DFT results

HSE06 hybrid DFT gives Ca on Al's site next to Ti on Al's site in wurtzite AlN (space group P63mc) (charge +1, spin 1/2, about C1 symmetry, nucleus: N with 3 Al at 1.90 to 1.94 Å and 1 Ca at 2.21 Å, with the most spin) an isotropic part of the nitrogen-14 hyperfine tensor of 24.0 MHz, a nitrogen-14 anisotropic hyperfine parameter (A∥ − a)/2 of 35.7 MHz, a ¹⁴N nuclear quadrupole coupling constant of 5.05 MHz, an electric field gradient asymmetry parameter of 0.02, a ∫(ρ↑ − ρ↓) dV over the atom's Voronoi cell of 0.750 electrons and a site-projected net spin of s character (PAW sphere) of 0.018 electrons.